compound, system, functional, remark, EA [eV]
SnSSe, nanosheet, r²SCAN, doubtful, 5.1
WTe₂, "nanosheet, both in-plane lattice constants changed by +0.5%", optB86b-vdW, -, 3.8
Sb₂STe₂, nanosheet, PBE+D3, doubtful, 5.4
AlBAs₂, nanosheet, HSE06@PBE, -, 3.2
V2MoO8, "sheet, +1% uniaxial strain along a shortest lattice vector", r²SCAN, doubtful, 7.2
Sb₂Te₃, nanosheet, GGA-PBE, -, 3.9
GeP, "sheet, +2.25% biaxial strain in its plane", r2SCAN+D3(BJ), -, 4.0
ordered In₀.₅Ga₀.₅Te, nanosheet, GGA-PBEsol, doubtful, 4.0
SnSeTe, nanosheet, PW91, -, 5.2
GaSbS3, sheet, AM05, -, 4.6
ZrSSe, "nanosheet, cell parameters taken from PtSSe", GGA-PBE, -, 5.2
Sn₃S₂Se₄, "nanosheet, both in-plane lattice constants changed by +0.8%", HSE, doubtful, 5.0
SnAsSe₃, nanosheet, GGA-PBEsol, -, 4.5
Pb2Si2S4TeSe3, sheet, GGA-PBEsol, doubtful, 4.4
Sn3Se5S, "sheet, +1% biaxial strain in its plane", r2SCAN+rVV10, doubtful, 5.2
GeSe, nanosheet, r²SCAN, doubtful, 3.3